Calculated properties

free pair of neutral vanadium and mercury atoms, lowest electronic state found, positive if the Hg end is positive by scalar-relativistic r2SCAN → dipole moment at R = 0.3 Å 1.36 D, dipole moment at R = 0.35 Å 1.56 D, dipole moment at R = 0.4 Å 2.37 D, dipole moment at R = 0.45 Å 2.63 D, dipole moment at R = 0.5 Å 2.54 D, dipole moment at R = 0.6 Å -3.29 D
free pair of neutral sodium and silicon atoms, lowest electronic state found, positive if the Si end is positive by scalar-relativistic r2SCAN → dipole moment at R = 0.35 Å 1.11 D, dipole moment at R = 0.4 Å 1.03 D, dipole moment at R = 0.45 Å 0.78 D, dipole moment at R = 0.5 Å 0.63 D, dipole moment at R = 0.6 Å -1.71 D, dipole moment at R = 0.7 Å -3.12 D
free pair of neutral neon and tellurium atoms, lowest electronic state found, positive if the Te end is positive by scalar-relativistic r2SCAN → dipole moment at R = 1.1 Å -4.07 D, dipole moment at R = 1.2 Å -4.01 D, dipole moment at R = 1.3 Å -3.84 D, dipole moment at R = 1.4 Å -3.59 D, dipole moment at R = 1.5 Å -3.28 D, dipole moment at R = 1.6 Å -2.94 D
gaseous Pt(dmae)2, dmae: 2-dimethylaminoethoxo by PBE0-D3(BJ) → dipole moment μ 0.43 D, orbital energy of the HOMO -4.73 eV, calculated HOMO-LUMO separation 4.54 eV, zero-point correction 767.0 kJ/mol, S°(298 K) 495 J/(mol K), harmonic wavenumber of the strongest infrared band 3029 cm⁻¹
gaseous AuCl(NH3), name: amminechlorogold by ωB97M-V without VV10//ωB97X-D3(BJ) → molecular dipole moment 8.94 D
gaseous Ru(CH3O)Cl3 by ωB97X-D3(BJ) (remark: a ground state's spin is unsure) → molecular dipole moment 4.00 D
gaseous IrH2(acac), acac: acetylacetonate by ωB97X-D3(BJ) → molecular dipole moment 3.48 D
gaseous Zn(acac)2(py), from the crystal with space group P21/c, 4 formula units per primitive cell by rev-vdW-DF2 → molecular dipole moment 3.82 D, average Zn–O bond length 2.036 angstrom, average Zn–N bond length 2.100 angstrom